First-principles data

PBEsol ΔSCF on r2SCAN geometries run on monoclinic hafnium(IV) oxide, Ca_Hf–F_O center, charge -1, on the O site with 3 Hf at 2.04 to 2.14 Å, atom: Ca with 6 O at 2.19 to 2.38 Å and 1 F at 2.24 Å, part of the defect (remark: such values missed their lab check, which had only other elements) finished: Ca 2p BE shift referenced to the calcium-on-hafnium defect with charge -2 = 0.50 eV